First-principles data

DD-PBE0 on HSE06 geometries run on monoclinic hafnia, Ti-C pair (Ti_{Hf}–C_{O}), charge -1, spin 1/2, on the O site with 4 Hf at a mean 2.20 Å, about C1 symmetry, nucleus: Ti with 6 O at 1.93 to 2.36 Å and 1 C at 1.98 Å, part of the defect, 1.98 Å from the atom with the most spin (remark: transition-metal guests' couplings missed their lab check; this charge is never the stable one; much of the isotropic part may be the PAW potential's error; the orbital term is left out, and may be large) finished: ⁴⁷Ti isotropic hyperfine coupling constant = 1.66 MHz
r²SCAN on HSE06 geometries run on w-aluminum nitride, Pd replacing Al, charge +2, spin 1/2, about Cs symmetry, nucleus: N with 3 Al at 1.94 to 1.96 Å and 1 Pd at 1.96 Å, 1.96 Å from the atom with the most spin (remark: in a test radical the isotropic part was over 25% off the all-electron value) finished: a_iso(¹⁴N) = 3.12 MHz, nitrogen-14 anisotropic hyperfine parameter (A∥ − a)/2 = 3.54 MHz